{"formula": "gas-phase reaction SiCl2 → SiCl + Cl", "xc": "CCSD(T)//PBE0-D3(BJ)", "bond dissociation enthalpy at 298 K [kJ/mol]": 425.9}
{"formula": "the gas-phase reaction GeCl4(NH3) → GeCl4 + NH3", "xc": "CCSD(T)//PBE0-D3(BJ)", "remark": "not checked against measurements", "bond dissociation enthalpy at 298 K [kJ/mol]": 9.4}
{"formula": "the gas-phase reaction ReO3Cl → ReO3 + Cl", "xc": "PBE0-D3(BJ)", "bond dissociation enthalpy at 298 K [kJ/mol]": 407.2, "reaction entropy at 298 K and 1 bar [J/(mol K)]": 142}
{"formula": "gas-phase reaction RhCp(CO)(PEt3) → RhCp(CO) + PEt3", "xc": "ωB97M(2)//PBE0-D3(BJ)", "remark": "not checked against measurements; a ground state's spin is unsure", "bond dissociation enthalpy at 298 K [kJ/mol]": 279.2}
{"formula": "gas-phase reaction Y(hfac)3 → Y(hfac)2 + hfac", "case": "hfac: hexafluoroacetylacetonato", "xc": "r2SCAN-D4//PBE0-D3(BJ)", "remark": "not checked against measurements", "bond dissociation enthalpy at 298 K [kJ/mol]": 448.6}
{"formula": "gas-phase reaction AlH2(OH) → AlH(OH) + H", "xc": "ωB97M-V//PBE0-D3(BJ)", "remark": "not checked against measurements", "bond dissociation enthalpy at 298 K [kJ/mol]": 359.0, "Gibbs energy of reaction at 298 K and 1 bar [kJ/mol]": 325, "Gibbs energy of reaction at 500 K and 1 bar [kJ/mol]": 301, "Gibbs energy of reaction at 700 K and 1 bar [kJ/mol]": 277}
{"formula": "the gas-phase reaction CoCp(CO)(SMe2) → CoCp(SMe2) + CO", "xc": "ωB97M(2)//PBE0-D3(BJ)", "remark": "this method missed its lab check; far from the other functionals; a ground state's spin is unsure", "bond dissociation enthalpy at 298 K [kJ/mol]": 293.2}
{"formula": "gas-phase reaction PtF6 → PtF5 + F", "xc": "r2SCAN-D4//PBE0-D3(BJ)", "remark": "not checked against measurements; the functionals disagree widely; spin-orbit coupling is treated only roughly", "bond dissociation enthalpy at 298 K [kJ/mol]": 271.7}
{"formula": "gas-phase reaction YCp2F → YCp2 + F", "xc": "ωB97M-V//PBE0-D3(BJ)", "remark": "not checked against measurements", "bond dissociation enthalpy at 298 K [kJ/mol]": 668.1, "Gibbs energy of reaction at 298 K and 1 bar [kJ/mol]": 631, "Gibbs energy of reaction at 500 K and 1 bar [kJ/mol]": 604, "Gibbs energy of reaction at 700 K and 1 bar [kJ/mol]": 578}
{"formula": "gas-phase reaction SnHI3 → SnI3 + H", "xc": "ωB97M(2)//PBE0-D3(BJ)", "bond dissociation enthalpy at 298 K [kJ/mol]": 270.7}
{"formula": "the gas-phase reaction Hf(MeCp)2Me(OMe) → Hf(MeCp)Me(OMe) + MeCp", "xc": "ωB97M-V//PBE0-D3(BJ)", "remark": "not checked against measurements", "bond dissociation enthalpy at 298 K [kJ/mol]": 397.7, "Gibbs energy of reaction at 298 K and 1 bar [kJ/mol]": 326, "Gibbs energy of reaction at 500 K and 1 bar [kJ/mol]": 279, "Gibbs energy of reaction at 700 K and 1 bar [kJ/mol]": 232}
{"formula": "gas-phase reaction Si(NH2)2(NMe2)2 → Si(NH2)2(NMe2) + NMe2", "xc": "CCSD(T)//PBE0-D3(BJ)", "remark": "not checked against measurements", "bond dissociation enthalpy at 298 K [kJ/mol]": 418.9}
{"formula": "gas-phase reaction GaMe2(SiH3) → GaMe2 + SiH3", "xc": "ωB97M-V//PBE0-D3(BJ)", "remark": "not checked against measurements", "bond dissociation enthalpy at 298 K [kJ/mol]": 288.9, "Gibbs energy of reaction at 298 K and 1 bar [kJ/mol]": 246, "Gibbs energy of reaction at 500 K and 1 bar [kJ/mol]": 216, "Gibbs energy of reaction at 700 K and 1 bar [kJ/mol]": 186}
{"formula": "gas-phase reaction GaEt3(OH2) → GaEt3 + H2O", "xc": "ωB97M-V//PBE0-D3(BJ)", "remark": "this method missed its lab check", "bond dissociation enthalpy at 298 K [kJ/mol]": 38.4, "Gibbs energy of reaction at 298 K and 1 bar [kJ/mol]": -1, "Gibbs energy of reaction at 500 K and 1 bar [kJ/mol]": -27, "Gibbs energy of reaction at 700 K and 1 bar [kJ/mol]": -52}
{"formula": "gas-phase reaction Ag(hfac)(PEt3) → Ag(hfac) + PEt3", "case": "hfac: hexafluoroacetylacetonato", "xc": "r2SCAN-D4//PBE0-D3(BJ)", "remark": "not checked against measurements", "bond dissociation enthalpy at 298 K [kJ/mol]": 201.9}
{"formula": "gas-phase reaction Nb(NtBu)(NH2)3 → Nb(NtBu)(NH2)2 + NH2", "xc": "CCSD(T)//PBE0-D3(BJ)", "remark": "not checked against measurements", "bond dissociation enthalpy at 298 K [kJ/mol]": 389.8}